DFT results

VASP (PBEsol, Makov-Payne) run on threefold vacancy beside Ti in HfO2 at Δμ(O) = −3 eV finished: ionic relaxation energy for the first excess electron = 0.955 eV, optical ionisation energy of the first captured electron = 2.40 eV, U value of the defect = 0.344 eV, Eb = 0.485 eV